PET-OMat-S (machine-learned potential) gives monoclinic CHf₂N₂Zr (space group No. 6) a volume of 12.1 Å³/atom. r²SCAN+rVV10 gives a monoclinic Al₂NiPt(100) slab (space group No. 4) (film 14.2 angstroms in thickness) a work function of 4.55 eV. DFT (LDA) predicts that an isolated sheet of α-As (2 ML) has an ionization energy of 4.29 eV. MACE-MPA-0 (machine-learned potential) predicts that tetragonal Ba₂Hf₄O₁₂SnSr (space group No. 139) has an energy of formation of -3.29 eV/atom. rSCAN gives Fe_Mo in a sheet of MoS₂ (25% Fe-doped) a net spin moment of the cell of 2 μB and a largest spin moment on one atom of 2.246 μB. DFT (LDA) gives the (100) surface of ScZr3Si4 (space group Imm2) (5.7 Å film) (remark: doubtful: it includes the strain energy of another functional's geometry) a surface energy of 2.56 J/m2. PET-OMat-S (machine-learned potential) gives the (0001) surface of C40 VSi2 (space group P6422) (8.4 Å film) a surface energy of 1.99 J/m2. PBE+D3(BJ) gives Ga2AlP2As (space group P3m1) a calculated band gap of 1.34 eV.